BaRhSi$_{3}$ (space group I4mm, tetragonal) by DFT (PBEsol) -> elastic constant C$_{33}$ 167.6 GPa, elastic constant C$_{44}$ 62.31 GPa, ħω_p (directional average) 4.169 eV, ħω_p,ab 4.050 eV, ħω_p,c 4.397 eV, direction-averaged resistivity scaling figure of merit (ρ$_{0λ}$) 18.08 10⁻¹⁶ Ω m²
SrSnWO$_{6}$ (space group P312, trigonal) by DFT (PBEsol) -> elastic constant C$_{33}$ 91.32 GPa, elastic constant C$_{44}$ 35.70 GPa, Poisson's ratio from the Hill-averaged bulk and shear moduli 0.310, polycrystalline longitudinal elastic wave velocity v$_{l}$ 4.856 km s⁻¹, shear sound speed (polycrystalline) 2.548 km s⁻¹, Debye temperature derived from elastic moduli 348.6 K
Mg$_{2}$Al$_{2}$Se$_{3}$Te$_{2}$ (space group P$\bar{3}$m1, trigonal) by rVV10 -> elastic constant C$_{33}$ 53.71 GPa, elastic constant C$_{44}$ 11.65 GPa, Poisson's ratio from the Hill-averaged bulk and shear moduli 0.274
Ti3Ir2PtAl3 (space group P-62m) by HSE06 hybrid DFT -> elastic constant C$_{33}$ 273.7 GPa, elastic constant C$_{44}$ 108.9 GPa, Poisson's ratio from the Hill-averaged bulk and shear moduli 0.281, polycrystalline longitudinal elastic wave velocity v$_{l}$ 5.792 km s⁻¹, shear sound speed (polycrystalline) 3.195 km s⁻¹, Debye temperature derived from elastic moduli 427.8 K
TiMo$_{3}$N$_{4}$ (space group P$\bar{6}$m2, hexagonal) by DFT (PBEsol) -> elastic constant C$_{33}$ 751.4 GPa, elastic constant C$_{44}$ 242.3 GPa, Poisson's ratio from the Hill-averaged bulk and shear moduli 0.233, polycrystalline longitudinal elastic wave velocity v$_{l}$ 8.866 km s⁻¹, shear sound speed (polycrystalline) 5.230 km s⁻¹, Debye temperature derived from elastic moduli 808.6 K
Ba$_{2}$MgF$_{6}$ (space group I4/mmm, tetragonal) by PBEsol+D3 -> elastic constant C$_{33}$ 90.45 GPa, elastic constant C$_{44}$ 41.14 GPa, Poisson's ratio from the Hill-averaged bulk and shear moduli 0.264, polycrystalline longitudinal elastic wave velocity v$_{l}$ 4.822 km s⁻¹, shear sound speed (polycrystalline) 2.731 km s⁻¹, Debye temperature derived from elastic moduli 370.9 K
MoGaAs (space group P4/nmm, tetragonal) by DFT (PBEsol) -> elastic constant C$_{33}$ 374.9 GPa, elastic constant C$_{44}$ 104.4 GPa, Poisson's ratio from the Hill-averaged bulk and shear moduli 0.229, polycrystalline longitudinal elastic wave velocity v$_{l}$ 6.149 km s⁻¹, shear sound speed (polycrystalline) 3.647 km s⁻¹, Debye temperature derived from elastic moduli 483.1 K
CaZnGe (space group P4/nmm) by HSE06 hybrid DFT -> elastic constant C$_{33}$ 95.16 GPa, elastic constant C$_{44}$ 39.37 GPa, Poisson's ratio from the Hill-averaged bulk and shear moduli 0.220, polycrystalline longitudinal elastic wave velocity v$_{l}$ 4.801 km s⁻¹, shear sound speed (polycrystalline) 2.878 km s⁻¹, Debye temperature derived from elastic moduli 341.4 K
BaAgSeF (space group P4/nmm, tetragonal) by DFT (PBEsol) -> elastic constant C$_{33}$ 64.65 GPa, elastic constant C$_{44}$ 31.33 GPa, Poisson's ratio from the Hill-averaged bulk and shear moduli 0.302, polycrystalline longitudinal elastic wave velocity v$_{l}$ 3.685 km s⁻¹, shear sound speed (polycrystalline) 1.961 km s⁻¹, Debye temperature derived from elastic moduli 234.2 K
V$_{2}$Pt$_{3}$Ir$_{3}$ (space group P$\bar{6}$m2, hexagonal) by DFT (PBEsol) -> elastic constant C$_{33}$ 567.4 GPa, elastic constant C$_{44}$ 122.0 GPa, Poisson's ratio from the Hill-averaged bulk and shear moduli 0.305, polycrystalline longitudinal elastic wave velocity v$_{l}$ 5.207 km s⁻¹, shear sound speed (polycrystalline) 2.758 km s⁻¹, Debye temperature derived from elastic moduli 380.9 K
Ra$_{4}$AsP$_{3}$H$_{4}$ (space group R3m, rhombohedral) by DFT (PBEsol) -> elastic constant C$_{33}$ 38.20 GPa, elastic constant C$_{44}$ 22.29 GPa, maximum zone-centre vibrational frequency of the computational cell 2111 cm⁻¹, formation energy referenced to the R3m phases of RaAsH and RaPH 1.936 meV atom⁻¹, Poisson's ratio from the Hill-averaged bulk and shear moduli 0.279, polycrystalline longitudinal elastic wave velocity v$_{l}$ 3.068 km s⁻¹
LaCuGa$_{6}$ (space group P4/mmm, tetragonal) by DFT (PBEsol) -> elastic constant C$_{33}$ 164.8 GPa, elastic constant C$_{44}$ 50.26 GPa, Poisson's ratio from the Hill-averaged bulk and shear moduli 0.268, polycrystalline longitudinal elastic wave velocity v$_{l}$ 4.529 km s⁻¹, shear sound speed (polycrystalline) 2.550 km s⁻¹, Debye temperature derived from elastic moduli 321.3 K
BaTiTa$_{2}$O$_{8}$ (space group P$\bar{3}$m1, trigonal) by DFT (PBEsol) -> elastic constant C$_{33}$ 95.89 GPa, elastic constant C$_{44}$ 22.60 GPa, Poisson's ratio from the Hill-averaged bulk and shear moduli 0.326, polycrystalline longitudinal elastic wave velocity v$_{l}$ 4.397 km s⁻¹, shear sound speed (polycrystalline) 2.232 km s⁻¹, Debye temperature derived from elastic moduli 291.3 K
K2AgRhH6 (space group P-3m1) by HISS -> elastic constant C$_{33}$ 124.6 GPa, elastic constant C$_{44}$ 3.13 GPa, Poisson's ratio from the Hill-averaged bulk and shear moduli 0.283
Sn$_{2}$Pb$_{5}$Si (space group P3m1, trigonal) by DFT (PBEsol) -> elastic constant C$_{33}$ 60.96 GPa, elastic constant C$_{44}$ 9.87 GPa, Poisson's ratio from the Hill-averaged bulk and shear moduli 0.354, polycrystalline longitudinal elastic wave velocity v$_{l}$ 2.611 km s⁻¹, shear sound speed (polycrystalline) 1.241 km s⁻¹, Debye temperature derived from elastic moduli 125.3 K
Ni$_{3}$FeAl$_{4}$ (space group P4/mmm, tetragonal) by HSE12s -> elastic constant C$_{33}$ 351.8 GPa, elastic constant C$_{44}$ 119.9 GPa, Poisson's ratio from the Hill-averaged bulk and shear moduli 0.247, polycrystalline longitudinal elastic wave velocity v$_{l}$ 7.267 km s⁻¹, shear sound speed (polycrystalline) 4.211 km s⁻¹, Debye temperature derived from elastic moduli 615.7 K
Co2PdSn4 (space group R-3m) by DFT (PBEsol) -> elastic constant C$_{33}$ 188.9 GPa, elastic constant C$_{44}$ 76.11 GPa, Poisson's ratio from the Hill-averaged bulk and shear moduli 0.316, polycrystalline longitudinal elastic wave velocity v$_{l}$ 4.587 km s⁻¹, shear sound speed (polycrystalline) 2.379 km s⁻¹, Debye temperature derived from elastic moduli 299.8 K
Ti$_{2}$MoAlC$_{2}$ (space group P6$_{3}$mc, hexagonal) by DFT (PBEsol) -> elastic constant C$_{33}$ 343.3 GPa, elastic constant C$_{44}$ 153.7 GPa, Poisson's ratio from the Hill-averaged bulk and shear moduli 0.201, polycrystalline longitudinal elastic wave velocity v$_{l}$ 8.377 km s⁻¹, shear sound speed (polycrystalline) 5.127 km s⁻¹, Debye temperature derived from elastic moduli 733.4 K
Zr$_{2}$In$_{2}$N (space group R$\bar{3}$m, rhombohedral) by DFT (PBEsol) -> elastic constant C$_{33}$ 231.7 GPa, elastic constant C$_{44}$ 39.47 GPa, ħω_p (directional average) 4.078 eV, ħω_p,ab 4.454 eV, ħω_p,c 3.197 eV, direction-averaged resistivity scaling figure of merit (ρ$_{0λ}$) 16.79 10⁻¹⁶ Ω m²
Mo$_{4}$V$_{2}$C$_{3}$ (space group P31m, trigonal) by HSE06 hybrid DFT -> elastic constant C$_{33}$ 514.5 GPa, elastic constant C$_{44}$ 139.9 GPa, Poisson's ratio from the Hill-averaged bulk and shear moduli 0.254, polycrystalline longitudinal elastic wave velocity v$_{l}$ 7.893 km s⁻¹, shear sound speed (polycrystalline) 4.532 km s⁻¹, Debye temperature derived from elastic moduli 660.4 K
Pb$_{2}$CdSe$_{2}$Te (space group P3m1, trigonal) by DFT (PBEsol) -> elastic constant C$_{33}$ 74.64 GPa, elastic constant C$_{44}$ 26.59 GPa, Poisson's ratio from the Hill-averaged bulk and shear moduli 0.328, polycrystalline longitudinal elastic wave velocity v$_{l}$ 3.220 km s⁻¹, shear sound speed (polycrystalline) 1.631 km s⁻¹, Debye temperature derived from elastic moduli 179.6 K
ScHfN (space group P$\bar{6}$m2, hexagonal) by HSE12s -> elastic constant C$_{33}$ 255.9 GPa, elastic constant C$_{44}$ 55.67 GPa, Poisson's ratio from the Hill-averaged bulk and shear moduli 0.237, polycrystalline longitudinal elastic wave velocity v$_{l}$ 5.530 km s⁻¹, shear sound speed (polycrystalline) 3.248 km s⁻¹, Debye temperature derived from elastic moduli 430.1 K
V3Mo3Ge2Si (space group P-62m) by DFT (PBEsol) -> elastic constant C$_{33}$ 292.8 GPa, elastic constant C$_{44}$ 97.16 GPa, Poisson's ratio from the Hill-averaged bulk and shear moduli 0.318, polycrystalline longitudinal elastic wave velocity v$_{l}$ 6.493 km s⁻¹, shear sound speed (polycrystalline) 3.357 km s⁻¹, Debye temperature derived from elastic moduli 462.6 K
Ta3TiV2C6 (space group P3m1) by DFT (PBEsol) -> elastic constant C$_{33}$ 551.8 GPa, elastic constant C$_{44}$ 244.3 GPa, Poisson's ratio from the Hill-averaged bulk and shear moduli 0.224, polycrystalline longitudinal elastic wave velocity v$_{l}$ 7.607 km s⁻¹, shear sound speed (polycrystalline) 4.536 km s⁻¹, Debye temperature derived from elastic moduli 692.4 K